Calculated properties

| crystal | space group | theory | result |
|---|---|---|---|
| SrCo2Sb2 | I4/mmm | DFT-PBEsol | DOS near EF (about ±0.2 eV) 0.580 states/eV per atom; near-EF spin polarization 5.05 %; modulus of rigidity (Hill average) 39.36 GPa; Hill-averaged Young's modulus 101.3 GPa; c11 146.8 GPa; c12 43.16 GPa |
| SnGeS2 | P21/c | r2SCAN+rVV10 | V/N 22.8 A^3/atom |